Computed values

the gas-phase reaction GaMe2(NiPr2) → GaHMe2 + iPrN=CMe2; PBE0-D3(BJ) (remark: not checked against measurements); activation entropy at 298 K and 1 bar (one step) -5 J/(mol K)
homogeneous gas reaction in which PtF6 and Ga(CH3)3 swap ligands to yield Pt(CH3)F5 and Ga(CH3)2F; ωB97X-D3(BJ); activation entropy at 298 K and 1 bar (from separated reactants, triplet path) -107.6 J/(mol K); zero-point contribution to the activation enthalpy (from separated reactants, triplet path) -13.0 kJ/mol
gas-phase abstraction Si(CH3)3(N(CH3)2) + NH2 → Si(CH3)3(N(CH2)(CH3)) + NH3; ωB97X-D3(BJ); activation entropy at 298 K and 1 bar (from separated reactants, doublet path) -140.1 J/(mol K); zero-point contribution to the activation enthalpy (from separated reactants, doublet path) -0.7 kJ/mol
gas-phase abstraction by O from Cu(acetylacetonate)2, giving Cu(CH3C(O)CHC(CH2)O)(acetylacetonate) + OH, acac: acetylacetonate; ωB97X-D3(BJ); activation entropy at 298 K and 1 bar (from separated reactants, doublet path) -149.2 J/(mol K); zero-point contribution to the activation enthalpy (from separated reactants, doublet path) -10.0 kJ/mol